DFT results

r2SCAN run on SrMg6Ag4 (P-6m2) finished: interband ε2 (0.5 eV) = 135, interband ε2 (0.75 eV) = 63, interband ε2 (1 eV) = 30, interband ε2 (1.25 eV) = 19, interband ε2 (1.5 eV) = 12, interband ε2 (2 eV) = 6.6
r2SCAN run on HfZnGa (C2/m, monoclinic) finished: interband ε2 (0.5 eV) = 38, interband ε2 (0.75 eV) = 30, interband ε2 (1 eV) = 28, interband ε2 (1.25 eV) = 22, interband ε2 (1.5 eV) = 18, interband ε2 (2 eV) = 18
r2SCAN run on BaPd (P63/mmc) finished: interband ε2 (0.5 eV) = 40, interband ε2 (0.75 eV) = 24, interband ε2 (1 eV) = 18, interband ε2 (1.25 eV) = 11, interband ε2 (1.5 eV) = 9.3, interband ε2 (2 eV) = 9.7
r2SCAN run on NbPdCu2 (Pmmn) finished: interband ε2 (0.5 eV) = 37, interband ε2 (0.75 eV) = 27, interband ε2 (1 eV) = 30, interband ε2 (1.25 eV) = 34, interband ε2 (1.5 eV) = 34, interband ε2 (2 eV) = 26
r2SCAN run on D024 TiPd₃ finished: interband ε2 (0.5 eV) = 11, interband ε2 (0.75 eV) = 19, interband ε2 (1 eV) = 29, interband ε2 (1.25 eV) = 38, interband ε2 (1.5 eV) = 49, interband ε2 (2 eV) = 55
r2SCAN run on CaLaY₂ (R3̄m, rhombohedral) finished: interband ε2 (3 eV) = 6.3, interband ε2 (5 eV) = 2.8
r2SCAN run on Nd₃Zn₁₁ (Immm, orthorhombic) finished: interband ε2 (0.5 eV) = 78, interband ε2 (0.75 eV) = 50, interband ε2 (1 eV) = 42, interband ε2 (1.25 eV) = 34, interband ε2 (1.5 eV) = 31, interband ε2 (2 eV) = 22
r2SCAN run on ScAgIn (P6̄2m, hexagonal) finished: interband ε2 (0.5 eV) = 16, interband ε2 (0.75 eV) = 42, interband ε2 (1 eV) = 55, interband ε2 (1.25 eV) = 33, interband ε2 (1.5 eV) = 26, interband ε2 (2 eV) = 18
r2SCAN run on CrFe₂Zn (Cmm2, orthorhombic) finished: interband ε2 (3 eV) = 18, interband ε2 (5 eV) = 7.5
r2SCAN run on MgAu₆In (I4/mmm, tetragonal) finished: interband ε2 (0.5 eV) = 54, interband ε2 (0.75 eV) = 41, interband ε2 (1 eV) = 29, interband ε2 (1.25 eV) = 18, interband ε2 (1.5 eV) = 11, interband ε2 (2 eV) = 9.6
r2SCAN run on LaY₅S₆ (C2/m, monoclinic) finished: interband ε2 (3 eV) = 1.3, interband ε2 (5 eV) = 3.2
r2SCAN run on Co₄AuSe₈ (F4̄3m, cubic) finished: interband ε2 (0.5 eV) = 29, interband ε2 (0.75 eV) = 44, interband ε2 (1 eV) = 14, interband ε2 (1.25 eV) = 15, interband ε2 (1.5 eV) = 14, interband ε2 (2 eV) = 12
r2SCAN run on Y₄Ag₃In (R3̄m, rhombohedral) finished: interband ε2 (3 eV) = 10, interband ε2 (5 eV) = 4.8
r2SCAN run on YbCo₂Al₈ (Pbam, orthorhombic) finished: interband ε2 (0.5 eV) = 54, interband ε2 (0.75 eV) = 38, interband ε2 (1 eV) = 32, interband ε2 (1.25 eV) = 32, interband ε2 (1.5 eV) = 29, interband ε2 (2 eV) = 25
r2SCAN run on Ni2CuGa (P4/mmm) finished: interband ε2 (3 eV) = 10, interband ε2 (5 eV) = 8.6
r2SCAN run on Sc₄Ag₂InGa (R3̄m, rhombohedral) finished: interband ε2 (0.5 eV) = 74, interband ε2 (0.75 eV) = 25, interband ε2 (1 eV) = 19, interband ε2 (1.25 eV) = 18, interband ε2 (1.5 eV) = 18, interband ε2 (2 eV) = 15
r2SCAN run on CaMo₂B₆ (Immm, orthorhombic) finished: interband ε2 (0.5 eV) = 52, interband ε2 (0.75 eV) = 31, interband ε2 (1 eV) = 26, interband ε2 (1.25 eV) = 22, interband ε2 (1.5 eV) = 15, interband ε2 (2 eV) = 14
r2SCAN run on IrZn₂Ga (P6₃/mmc, hexagonal) finished: interband ε2 (0.5 eV) = 53, interband ε2 (0.75 eV) = 36, interband ε2 (1 eV) = 23, interband ε2 (1.25 eV) = 14, interband ε2 (1.5 eV) = 8.8, interband ε2 (2 eV) = 12
r2SCAN run on GdZnIn (P6₃/mmc, hexagonal) finished: interband ε2 (3 eV) = 13, interband ε2 (5 eV) = 8.6
r2SCAN run on YNiAs2 (P4/nmm) finished: interband ε2 (3 eV) = 11, interband ε2 (5 eV) = 7.2
r2SCAN run on Y₂Sc (I4/mmm, tetragonal) finished: interband ε2 (0.5 eV) = 34, interband ε2 (0.75 eV) = 25, interband ε2 (1 eV) = 25, interband ε2 (1.25 eV) = 26, interband ε2 (1.5 eV) = 19, interband ε2 (2 eV) = 14
r2SCAN run on Ca₂LaIr (Pnma, orthorhombic) finished: interband ε2 (0.5 eV) = 66, interband ε2 (0.75 eV) = 39, interband ε2 (1 eV) = 26, interband ε2 (1.25 eV) = 21, interband ε2 (1.5 eV) = 17, interband ε2 (2 eV) = 13
r2SCAN run on BaMg₂Ga₃ (Cmcm, orthorhombic) finished: interband ε2 (3 eV) = 12, interband ε2 (5 eV) = 4.3
r2SCAN run on YGa₂ (I4₁/amd, tetragonal) finished: interband ε2 (3 eV) = 14, interband ε2 (5 eV) = 12
r2SCAN run on B2 CoBe finished: interband ε2 (0.5 eV) = 22, interband ε2 (0.75 eV) = 12, interband ε2 (1 eV) = 9.1, interband ε2 (1.25 eV) = 9.1, interband ε2 (1.5 eV) = 11, interband ε2 (2 eV) = 17
r2SCAN run on Ti₃Co₄Ga (R3̄m, rhombohedral) finished: interband ε2 (0.5 eV) = 45, interband ε2 (0.75 eV) = 23, interband ε2 (1 eV) = 13, interband ε2 (1.25 eV) = 12, interband ε2 (1.5 eV) = 12, interband ε2 (2 eV) = 29
r2SCAN run on Ba₂Cu₃P₄ (Ibam, orthorhombic) finished: interband ε2 (0.5 eV) = 8.6, interband ε2 (0.75 eV) = 4.5, interband ε2 (1 eV) = 3.8, interband ε2 (1.25 eV) = 4.2, interband ε2 (1.5 eV) = 5.9, interband ε2 (2 eV) = 9.9
r²SCAN+rVV10 run on Na₂AgSnCl₆ (R3, rhombohedral) finished: interband ε2 (0.5 eV) = 0.00, interband ε2 (0.75 eV) = 0.00, interband ε2 (1 eV) = 0.00, interband ε2 (1.25 eV) = 0.00, interband ε2 (1.5 eV) = 0.35, interband ε2 (2 eV) = 1.2
r2SCAN run on ZrCo₂Si₂ (I4/mmm, tetragonal) finished: interband ε2 (0.5 eV) = 40, interband ε2 (0.75 eV) = 34, interband ε2 (1 eV) = 26, interband ε2 (1.25 eV) = 21, interband ε2 (1.5 eV) = 17, interband ε2 (2 eV) = 16
r2SCAN run on MgCu₂Si (Cmcm, orthorhombic) finished: interband ε2 (0.5 eV) = 43, interband ε2 (0.75 eV) = 25, interband ε2 (1 eV) = 21, interband ε2 (1.25 eV) = 22, interband ε2 (1.5 eV) = 22, interband ε2 (2 eV) = 20
r2SCAN run on Y₂RhSi₃ (P6/mmm, hexagonal) finished: interband ε2 (0.5 eV) = 29, interband ε2 (0.75 eV) = 19, interband ε2 (1 eV) = 19, interband ε2 (1.25 eV) = 19, interband ε2 (1.5 eV) = 16, interband ε2 (2 eV) = 22
r2SCAN run on Ti₅Fe₄Cu (P4/mmm, tetragonal) finished: interband ε2 (3 eV) = 23, interband ε2 (5 eV) = 12